Computed values

Q: What does r2SCAN shifted to the HSE06 gap give for CsF6SbSn in P3?
A: The refractive index at 589 nm (across c) is 1.67 and the refractive index at 589 nm (along c) is 1.59.

Q: What does r2SCAN meta-GGA give for BaPdZnIn in R3m?
A: The resistivity times mean free path along worst axis is 62.4 ×10⁻¹⁶ Ω m².

Task: estimate the r2SCAN meta-GGA result for AlO2Pt in P63/mmc.
Answer: absorption of a small sphere in water (400 to 700 nm) 22 μm²/μm³ and absorption of a small sphere in water (700 to 1350 nm) 6.1 μm²/μm³

Task: estimate the r2SCAN meta-GGA result for PtYZn2 in Cmcm.
Answer: electrons per atom (filled shells, Y 4d) 2.4, band centre from the Fermi level (filled shells, Y 4d) -2.63 eV, electrons per atom (filled shells, Pt 5d) 9.2, band centre from the Fermi level (filled shells, Pt 5d) -3.50 eV, electrons per atom (filled shells, Zn 3d) 10 and band centre from the Fermi level (filled shells, Zn 3d) -7.36 eV